When a two-dimensional structure of SnCdSe2 (uniaxial strain εxx = +1.5%, x ∥ shortest lattice vector) is calculated with PBEsol (remark: doubtful), the E_vac − E_VBM is 5.45 eV.

We ran PBE on a two-dimensional structure of PtPI (remark: doubtful) and found that its E_vac − E_VBM is 4.48 eV.

We ran PBEsol on a two-dimensional structure of ScTeCl and found that its E_vac − E_VBM is 6.97 eV.

When a two-dimensional structure of WMoS2Se2 (uniaxial strain εxx = +3.2%, x ∥ shortest lattice vector) is calculated with r2SCAN, the E_vac − E_VBM is 5.68 eV.

We ran PBE on a two-dimensional structure of Mo2S3Se (remark: doubtful) and found that its E_vac − E_VBM is 6.00 eV.

When a sheet of BiSbSe2Te is calculated with PBE, the E_vac − E_VBM is 5.65 eV.

When a two-dimensional structure of SnBrI is calculated with PBE+D3(BJ) (remark: doubtful), the E_vac − E_VBM is 6.02 eV.

We ran PBE on a two-dimensional structure of In2SeS (remark: doubtful) and found that its E_vac − E_VBM is 6.04 eV.